Computed values

compound  symmetry  theory  result
Mg3In5  No. 139  r²SCAN  D_calc 5.71 g/cm^3; E_compound − E_competing phases 17 meV atom⁻¹; atomisation energy per atom 2.24 eV/atom; DOS at the Fermi level 0.36 per eV per atom
TlPO4  Cmcm  r²SCAN  D_calc 6.31 g/cm^3; E_compound − E_competing phases -21 meV atom⁻¹; atomisation energy per atom 4.57 eV/atom